Computed values

the gas-phase reaction W(NtBu)2Et2 → W(NtBu)2HEt + C2H4 by ωB97M(2)//PBE0-D3(BJ) (remark: not checked against measurements) -> heat of reaction at 298 K (ΔH, negative if exothermic) 113.5 kJ mol⁻¹
gas-phase protolysis Co(tmeda)Cl2 + N2H4 → Co(NH2NH)(tmeda)Cl + HCl, tmeda: tetramethylethylenediamine by PBE0-D3(BJ)//ωB97X-D3(BJ) (remark: the same calculation in ωB97M-V missed its lab check on transition metals' reaction enthalpies) -> heat of reaction ΔH at 298 K 125.2 kJ mol⁻¹
gas-phase reaction Ti(NEt2)4 + HF → TiF(NEt2)3 + HNEt2 by ωB97M-V//PBE0-D3(BJ) (remark: not checked against measurements) -> heat of reaction at 298 K (ΔH, negative if exothermic) -125.8 kJ mol⁻¹, ΔG_r at 298 K and 1 bar -138 kJ mol⁻¹, ΔG_r at 500 K and 1 bar -147 kJ mol⁻¹, ΔG_r at 700 K and 1 bar -155 kJ mol⁻¹
gas-phase reaction CoCp(CO) + Si(CH3)(OSiH3)3 → Co(Si(OSiH3)3)(CH3)Cp(CO), second reactant: a molecular model of a methyl; surface modeled: a low-k organosilicate by PW6B95-D3(BJ)//ωB97X-D3(BJ) (remark: not checked against measurements; a species has a lower, rearranged form; a species is a high-lying singlet, not what would really form) -> heat of reaction ΔH at 298 K 13.1 kJ mol⁻¹